formula; space group; functional; remark; energy of mixing from Ge2BiSb3Te8 and Ge2BiSb3Se8 in the Cm structure [meV/atom]
Ge2BiSb3Te2Se6; Cm; HSE06; doubtful: it includes the strain energy of another functional's geometry; 20.90